DFT results

TM gives ordered NbTe₀.₅Se₂.₅ (Pm) (remark: doubtful: it includes the strain energy of another functional's geometry) a mixing enthalpy with respect to P21/m NbTe₃ and P21/m NbSe₃ of 10.72 meV atom⁻¹.